Computed values

AgBa₂O₆Pt [#87] / r2SCAN meta-GGA / magnetisation 0.24 T / spin polarisation at Fermi level -76 %
NiRuRh2 [P4/mmm] / r2SCAN meta-GGA / magnetisation 0.26 T / spin polarisation at Fermi level -32 %
Sc5Ge2Bi [I4/mcm] / r2SCAN meta-GGA / magnetisation 0.13 T / spin polarisation at Fermi level 70 %
AlCoNiTi [#216] / r2SCAN meta-GGA / magnetisation 0.46 T / spin polarisation at Fermi level 96 %
Mg2Ni5AlB2 [P4/mbm] / r2SCAN meta-GGA / magnetisation 0.039 T / spin polarisation at Fermi level 4 %
MoRhV₂ [#63] / r2SCAN meta-GGA / magnetisation 0.20 T / spin polarisation at Fermi level 61 %
Ag₃Br₂Cl₆Te [#12] / r2SCAN+rVV10 / magnetisation 0.017 T / spin polarisation at Fermi level -33 %
CrMnP₂Yb [#119] / r2SCAN meta-GGA / magnetisation 0.12 T / spin polarisation at Fermi level -76 %
O₁₀PaPu₄ [#87] / r2SCAN+U / magnetisation 0.99 T / spin polarisation at Fermi level 100 %
NaNiPu2S4 [Cmcm] / r2SCAN meta-GGA / magnetisation 0.59 T / spin polarisation at Fermi level 100 %
BaLaMnSnO6 [Cm] / r2SCAN+U / magnetisation 0.35 T
CrCu₃S₄ [#121] / r2SCAN meta-GGA / magnetisation 0.083 T / spin polarisation at Fermi level 93 %
rruffite (Ca₂Cu(AsO₄)₂·2H₂O) / r2SCAN+U / magnetisation 0.057 T
CeRb₃S₆Sc₂ [#12] / r2SCAN+rVV10 / magnetisation 0.038 T
Cr₂FeIr [#47] / r2SCAN meta-GGA / magnetisation 0.69 T / spin polarisation at Fermi level 9 %
BaEuCu2S2F2 [P4mm] / r2SCAN meta-GGA / magnetisation 0.58 T